{"compound": "Mn2Fe3", "space_group": "Fmmm, orthorhombic", "system": "uniaxial strain ε = -1.2% along [010]", "method": "MEAM (force field)", "volume [Å³/atom]": 12}
{"compound": "Pb2Zn2SeSTe2", "space_group": "P3m1, trigonal", "method": "DFT-PBE", "volume [Å³/atom]": 34}